Calculated properties

When the HCO adsorbate on the Al/Ru-terminated RuAl(110) facet is calculated with rev-vdW-DF2, the shortest bond from adsorbate C to surface Ru is 2.00 Å, the shortest bond from adsorbate C to surface Al is 2.55 Å, the shortest bond from adsorbate O to surface Al is 1.89 Å, the shortest bond from adsorbate O to surface Ru is 2.28 Å, the C-H bond length within the adsorbate is 1.10 Å and the C-O bond length within the adsorbate is 1.37 Å.